[harmonic transition-state theory on RPBE//rev-vdW-DF2] the reaction SiF3N(CH3)2* → N(CH3)2* + SiF3* on Co/Si-terminated CoSi(100) (remark: a lower minimum than the products' lies just after the saddle; the saddle is mainly another motion than the bond's breaking): log10 of the backward rate constant in s⁻¹ (300 °C, per site at unit coverages) = -0.4
[scalar-relativistic r2SCAN] isolated system of one neutral helium atom and one neutral ruthenium atom, lowest state identified, spin-unrestricted SCF: expectation value of S² (0.3 Å apart) = 2.00, expectation value of S² (0.35 Å apart) = 2.00, expectation value of S² (0.4 Å apart) = 2.00, expectation value of S² (0.45 Å apart) = 2.00, expectation value of S² (0.5 Å apart) = 2.00, expectation value of S² (0.6 Å apart) = 2.01